Calculated properties

When amorphous SiC:H (31 at.% Si, 25 at.% C and 44 at.% H, mass density 2.086 g cm⁻³) is calculated with r²SCAN+rVV10 (remark: a learned potential made the glass), the E is 98.3 GPa, the mean bond length ⟨d⟩ is 1.882 angstrom, the energy of formation is 0.00225 eV/atom and the pressure P is 2.8 GPa.
When amorphous Si:H (50 at.% Si and 50 at.% H, mass density 1.691 g cm⁻³) is calculated with r²SCAN+rVV10 (remark: a learned potential made the glass), the E is 38.8 GPa, the average atomic coordination is 3.98, the mean bond length ⟨d⟩ is 2.341 angstrom, the energy of formation is 0.143 eV/atom and the pressure P is 0.92 GPa.
When amorphous SiBO (atomic ratio Si:B:O = 17:74:9, mass density 2.063 g cm⁻³) is calculated with r²SCAN+rVV10 (remark: a learned potential made the glass), the E is 161 GPa, the mean bond length ⟨d⟩ is 1.847 angstrom, the energy of formation is 0.0257 eV/atom and the pressure P is -4.8 GPa.
We ran r²SCAN+rVV10 on amorphous SiN:H (59 at.% Si, 36 at.% N and 5 at.% H, mass density 2.569 g cm⁻³) (remark: a learned potential made the glass) and found that its E is 160 GPa, its average atomic coordination is 3.65, its mean bond length ⟨d⟩ is 1.988 angstrom, its energy of formation is -0.510 eV/atom and its pressure P is -2.2 GPa.
We ran r²SCAN+rVV10 on amorphous SiCN:H (22 at.% Si, 18 at.% C, 21 at.% N and 39 at.% H, mass density 2.007 g cm⁻³) (remark: a learned potential made the glass) and found that its E is 94.7 GPa, its mean bond length ⟨d⟩ is 1.763 angstrom, its energy of formation is -0.407 eV/atom and its pressure P is -0.36 GPa.
When amorphous SiCN:H (51 at.% Si, 24 at.% C, 12 at.% N and 13 at.% H, mass density 2.488 g cm⁻³) is calculated with r²SCAN+rVV10 (remark: a learned potential made the glass), the E is 176 GPa, the mean bond length ⟨d⟩ is 1.968 angstrom, the energy of formation is -0.0772 eV/atom and the pressure P is -4.7 GPa.
When amorphous SiC$_{11.5}$ (mass density 3.323 g cm⁻³) is calculated with r²SCAN+rVV10 (remark: a learned potential made the glass), the E is 712 GPa, the average atomic coordination is 3.94, the mean bond length ⟨d⟩ is 1.599 angstrom, the energy of formation is 0.598 eV/atom and the pressure P is 12 GPa.
We ran r²SCAN+rVV10 on amorphous SiO (atomic ratio Si:O = 92:8, mass density 2.285 g cm⁻³) (remark: a learned potential made the glass) and found that its E is 114 GPa, its mean bond length ⟨d⟩ is 2.304 angstrom, its energy of formation is -0.0643 eV/atom and its pressure P is -0.54 GPa.
When amorphous SiC:H (20 at.% Si, 54 at.% C and 26 at.% H, mass density 1.998 g cm⁻³) is calculated with r²SCAN+rVV10 (remark: a learned potential made the glass), the E is 115 GPa, the mean bond length ⟨d⟩ is 1.744 angstrom, the energy of formation is 0.254 eV/atom and the pressure P is -0.019 GPa.
We ran r²SCAN+rVV10 on amorphous SiC:H (25 at.% Si, 55 at.% C and 20 at.% H, mass density 2.339 g cm⁻³) (remark: a learned potential made the glass) and found that its E is 187 GPa, its mean bond length ⟨d⟩ is 1.781 angstrom, its energy of formation is 0.280 eV/atom and its pressure P is 0.76 GPa.
When amorphous SiN:H (55 at.% Si, 8 at.% N and 37 at.% H, mass density 2.044 g cm⁻³) is calculated with r²SCAN+rVV10 (remark: a learned potential made the glass), the E is 71.9 GPa, the average atomic coordination is 3.86, the mean bond length ⟨d⟩ is 2.218 angstrom, the energy of formation is 0.0253 eV/atom and the pressure P is 2.6 GPa.
We ran r²SCAN+rVV10 on amorphous SiC:H (20 at.% Si, 44 at.% C and 36 at.% H, mass density 1.624 g cm⁻³) (remark: a learned potential made the glass) and found that its E is 67.2 GPa, its mean bond length ⟨d⟩ is 1.802 angstrom, its energy of formation is 0.124 eV/atom and its pressure P is -0.74 GPa.